First-principles data

When a (001)-oriented intermetallic Hf2Ta3 surface (C2/m, monoclinic) (14.5 Å thin film) is calculated with HSE, the WF is 3.33 eV.
When Cu substituting for Ge in La4GeAs2 (I-42d) (1 in 4) is calculated with GGA-PBEsol, the substitution energy is 2.12 eV.